Calculations on Br_S (site 6 of 10) in Sn₂Ti₂ZrS₁₀ (#156) (1 of 30 replaced) with r2SCAN+D3(BJ) (remark: doubtful: the moment doesn't fit the electron count, so bands are partly filled on this k-mesh) yield a M_tot per cell of 0.624 Bohr magnetons and a maximum local spin moment of 0.067 Bohr magnetons.
With DFT-LDA, we obtain for a neutral Cu vacancy in a sheet of Cu2SnCl6 (36-atom cell) a M_tot per cell of 1 Bohr magnetons and a maximum local spin moment of 0.170 Bohr magnetons.